Computed values

Compound & Symmetry & System & Functional & Remark & Result \\
\hline
sinoite (disilicon dinitride oxide) & - & boron–phosphorus defect pair (B$_\text{Si}$–P$_\text{Si}$), charge-state-specific ground-state geometry & DD-r2SCAN & not checked against measurements & relaxation volume ΔV$_{rel}$ of the +1 charge state, Fermi energy at the valence band edge -16.8 Å³; relaxation volume at charge +1, Fermi level at the bottom of the conduction band -6.7 Å³ \\
cuprite copper(I) oxide & - & interstitial germanium, in the energetically most favorable arrangement on its migration route & DFT (PBEsol) & a rival form or path lies close; not checked against measurements & relaxation volume ΔV$_{rel}$ of the +2 charge state, Fermi energy at the valence band edge 13.7 Å³; relaxation volume at charge +2, Fermi level at the bottom of the conduction band 19.6 Å³ \\
hcp cobalt & - & gold–vacancy pair (Au$_\text{Co}$–V$_\text{Co}$), in the energetically most favorable arrangement on its migration route & DFT (PBEsol) & a rival form or path lies close; the same calculation in RPBE missed its lab check & defect relaxation volume 3.4 Å³ \\
rhombohedral LAO & No. 167 & cobalt incorporated on the aluminum sublattice, charge-state-specific ground-state geometry & DD-r2SCAN & rough, as the host's stress is far from linear; a doubtful electronic state; not checked against measurements & relaxation volume ΔV$_{rel}$ of the +1 charge state, Fermi energy at the valence band edge -0.6 Å³; relaxation volume at charge +1, Fermi level at the bottom of the conduction band -2.0 Å³ \\